Calculated properties

At the MACE-MPA-0 (machine-learned potential) level, trigonal dimagnesium silicate (P-3m1) (+1% [0001] uniaxial strain) shows a strain energy Es of 0.988 meV per atom and a σ_uniaxial (tensile > 0) of 2.930 GPa.

At the MACE-MPA-0 (machine-learned potential) level, orthorhombic ditantalum pentoxide (Pbam) ((010) in-plane biaxial strain of +1.2%) (remark: doubtful: it relaxed to a cell whose proportions differ from the given one's by over 8%) shows a strain energy Es of 1.259 meV per atom and a mean biaxial stress (tension positive) of 0.947 GPa.

At the MEAM (force field) level, orthorhombic CoFe3 (Cmmm) (+0.75% [001] uniaxial strain) shows a strain energy Es of 0.453 meV per atom and a σ_uniaxial (tensile > 0) of 1.658 GPa.

According to PBEsol, rhombohedral Co4CrFeGe2 (R-3m) ((0001) in-plane biaxial strain of -2%) (remark: doubtful) has a strain energy Es of 13.57 meV per atom.

According to LDA, tetragonal As2CuNiSr (I-4m2) (-1.5% [100] uniaxial strain) (remark: doubtful: it includes the strain energy of another functional's geometry) has a strain energy Es of -1.116 meV per atom.

At the MACE-MPA-0 (machine-learned potential) level, orthorhombic iron monoboride (Pnma) (-0.5% [001] uniaxial strain) shows a strain energy Es of 0.228 meV per atom and a σ_uniaxial (tensile > 0) of -1.874 GPa.

At the PET-OMat-S (machine-learned potential) level, tetragonal Co2RhTa (P4/mmm) (+1.5% biaxial strain parallel to (100), zero out-of-plane strain) shows a strain energy Es of 8.970 meV per atom and a mean biaxial stress (tension positive) of 6.909 GPa.

According to MACE-MPA-0 (machine-learned potential), In3Te2S (P-3m1) (+1.5% biaxial strain in the (0001) plane, other dimensions held) has a strain energy Es of 3.232 meV per atom and a mean biaxial stress (tension positive) of 1.184 GPa.

At the PET-OMat-S (machine-learned potential) level, CsCaI2Br (Pmmm) (+1% biaxial strain in the (001) plane) shows a strain energy Es of 0.875 meV per atom and a mean biaxial stress (tension positive) of 0.311 GPa.

According to GFN1-xTB (tight binding), hexagonal boron monoarsenide (P6_3/mmc) (+1.5% [11-20] uniaxial strain) has a strain energy Es of 3.939 meV per atom and a σ_uniaxial (tensile > 0) of 4.851 GPa.

At the GFN1-xTB (tight binding) level, hexagonal tungsten(IV) sulfide (P6_3/mmc) (+2% biaxial strain parallel to (0001), zero out-of-plane strain) shows a strain energy Es of 9.986 meV per atom and a mean biaxial stress (tension positive) of 4.511 GPa.

According to MACE-MPA-0+D3(BJ) (machine-learned potential), Sn2GeSiO8 (C2) (-0.5% biaxial strain in the (001) plane) has a strain energy Es of 0.051 meV per atom and a mean biaxial stress (tension positive) of -0.104 GPa.